## transition state of the gas-phase silylation MoH2Cp2 + SiH4 → MoH(SiH3)Cp2 + H2, singlet path
ωB97X-D3(BJ) results
length of the forming H–H bond: 1.28 angstrom
Mayer BO (H-H, forming): 0.22

## β-Si3N4(0001) with 6.0 NH2/nm² and 6.0 NH/nm², band of the Mo-N stretch of N bonded to Mo and Si (mixed with the twist of NH2 bonded to two Si; one mode per cell) at the reacting site after the step N-H* + MoCl5 → N-MoCl4* + HCl, 1.5 nm² cell
DFT (PBEsol) results
remark: the product may have lower forms
mean internuclear distance r of the bonds taking part in the stretch: 1.731 angstrom

## bare TiN(100), reaction [C4H9S]* + TiCl4 → Cl* + [C4H9S]TiCl3 at a full inhibitor layer of butanethiol (bound by BuSH → C4H9S* + ½ H2; 5.6 per nm²), less one molecule per cell,, 1.78 nm² cell
r2SCAN+rVV10 results
remark: not checked against measurements; from a constrained structure, not a true saddle; its electronic state is in doubt; the reference layer relaxed to a lower form
energy barrier with respect to the adsorbed state: 0.88 eV

## titanium trialuminide [I4/mmm, #139], Ni solute, rich limits set by the pure elements or spontaneous vacancies, ignoring other compounds
PBEsol on r2SCAN geometries results
remark: the same calculation in r2SCAN missed its lab check; this route is in doubt
Q (V_Al mechanism, equilibrium, Ti-rich, from the most stable site): 3.09 eV
activation energy for Al-vacancy-mediated diffusion at equilibrium under Al-rich conditions, referenced to the most stable site: 4.46 eV

## InGaZnO4 (amorphous, quench rate = 270 K/ps), O atom (bonded to 1 In, 1 Ga and 1 Zn; to 1 In, 1 Ga and 2 Zn without the defect; 2.84 Å from the defect) at an O vacancy (charge +2; the missing O was bonded to 1 Ga and 2 Zn; nearest metals Ga at 2.0 Å, Ga at 3.0 Å, Zn at 3.0 Å, Zn at 3.0 Å and Ga at 3.1 Å)
r2SCAN meta-GGA results
remark: such values missed their lab check; a learned potential made the glass; includes a lasting rearrangement of the glass
oxygen-17 quadrupolar coupling C_Q: 4.70 MHz
EFG tensor asymmetry: 0.61

## amorphous indium zinc oxide with an atomic In:Zn ratio of 1:3, O atom (bonded to 1 In and 3 Zn; 3.83 Å from the defect) at an O vacancy (charge 0; the missing O was bonded to 3 In and 1 Zn; nearest metals In at 2.0 Å, In at 2.0 Å, In at 2.7 Å, Zn at 2.7 Å and Zn at 2.9 Å)
HSE06 on r2SCAN geometries results
remark: such values missed their lab check; a learned potential made the glass; it may ionize in a larger cell
oxygen-17 quadrupolar coupling C_Q: -2.83 MHz

## gaseous BiMe3, name: trimethylbismuth
B2GP-PLYP-D3(BJ)//ωB97X-D3(BJ) results
remark: not checked against measurements
vertical ionization energy: 8.35 eV

## Σ87 (11 -7 2)[11-2] symmetric tilt grain boundary in bcc Mo
r2SCAN meta-GGA results
radius of the largest empty sphere, measured to the nearest atom center: 2.20 angstrom

## gas-phase dissociation CH2=C=CH2 → CH2C≡CH + H, parent molecule: allene
B2GP-PLYP-D3(BJ)//ωB97X-D3(BJ) results
remark: not checked against measurements
ΔE_diss(0 K): 3.77 eV

## Si(100)-(2×1), with one H on each dimer atom, reaction Si-H* + AlMe3 → Si-AlMe2* + CH4 (ligand exchange on a hydrogen-ended surface), 1.18 nm² cell
transition-state theory on ωB97M-V//r2SCAN+rVV10 with a CCSD(T) cluster correction results
remark: not checked against measurements
lg(r/s⁻¹) per free surface site, gas → TS, 1 Torr, 100 °C: -9.9
lg(r/s⁻¹) per free surface site, gas → TS, 1 Torr, 200 °C: -7.8
lg(r/s⁻¹) per free surface site, gas → TS, 1 Torr, 300 °C: -6.4
lg(r/s⁻¹) per free surface site, gas → TS, 1 Torr, 400 °C: -5.4
log10 of the rate coefficient in s⁻¹ for crossing the barrier out of the adsorbed state at 100 °C: -4.0
log10 of the rate coefficient in s⁻¹ for crossing the barrier out of the adsorbed state at 200 °C: -0.5

## the aqueous equilibrium [Zn(H2O)6]²⁺ + S2O3²⁻ ⇌ [Zn(S2O3)(H2O)5] + H2O, ligand, in any protonation state: thiosulfate
PBE0-D3(BJ)/SMD//B3LYP-D4 with 12 explicit outer waters results
remark: the same calculation in ωB97M-V/SMD missed its lab check; the method's mean absolute error on like measurements is 2.2 log units
binding constant expressed as log10 K at 25 °C: 5.2

## gas-phase oxygen atom transfer reaction WO3 + CO → WO2 + CO2
PBE0-D3(BJ) on a saddle from the learned potential OrbMol-v2 results
remark: not checked against measurements; DFT didn't confirm this saddle
ΔEel(separated reactants → TS) for step 2 of 2 on the singlet potential energy surface: -17.7 kJ/mol